DFT results

UOCl4 (I4/m) / r2SCAN+rVV10 / electric field gradient V_zz at U -13.0 ×10²¹ V/m² / (V_xx − V_yy)/V_zz at the U site 0.00 / electric field gradient V_zz at O 3.54 ×10²¹ V/m² / (V_xx − V_yy)/V_zz at the O site 0.00 / modulus of the oxygen nuclear quadrupole coupling e²Qq/h 2.19 MHz / highest nuclear quadrupole resonance frequency of oxygen 0.658 MHz
VFe6Ge (P4/mmm) / r²SCAN / ħω_p (intraband, unscreened) 4.16 eV / minimum unscreened plasma energy over polarizations 3.26 eV / lowest bulk plasmon energy 16.76 eV / solar absorptance of an opaque sample 39 % / fraction of daylight transmitted by a 10-nm-thick film 18 % / spectral extent of optical hyperbolicity 0.00 eV
Ba2CeAlS5 (Cmc21) / r2SCAN+rVV10 / mean atomic volume 27 Å3/atom
Pu3TeBr7 (P3m1, #156) / r2SCAN+rVV10 / magnetization M 1.4 μB per atom
Co5NiPt2 (Pbam, #55) / r²SCAN / formation energy per atom -0.1 eV per atom
HgPu2F7 (P-1, #2) / r2SCAN+U / formation energy per atom -3.5 eV per atom
Ta3C2 (P-3m1, #164) / r²SCAN / interband ε_2 averaged over 800–2500 nm 34
Y4SbSe2 (Cmcm) / r2SCAN+rVV10 / spectral extent of optical hyperbolicity 0.00 eV / interband ε_2 averaged over 800–2500 nm 28
Na3Th(CO3)4 (R32, #155) / r²SCAN / effective density of states for holes at T = 300 K 1.7e+21 cm⁻³ / separation of the two highest valence bands in the VBM spin channel 0.00 eV / depth of the opposite-spin valence-band top below the VBM 0.02 eV
YAu2Si2 (P4/nmm, #129) / r²SCAN / Fermi-level density of states g(E_F) in the presence of SOC 0.30 per eV per atom
La6RuIr2Pd (R3) / r²SCAN / occupation n_5d per La atom 2.0 / barycentre of the filled part of the La 5d band referenced to the Fermi energy -2.09 eV / occupation n_4f per La atom 0.2 / barycentre of the filled part of the La 4f band referenced to the Fermi energy -2.02 eV / occupation n_4d per Ru atom 7.5 / barycentre of the filled part of the Ru 4d band referenced to the Fermi energy -1.86 eV
CaPd3V4O12 (R-3, #148) / r2SCAN+U / small-sphere absorption in water over the 400–700 nm range 10 μm²/μm³ / small-sphere absorption in water over the 700–1350 nm range 6.5 μm²/μm³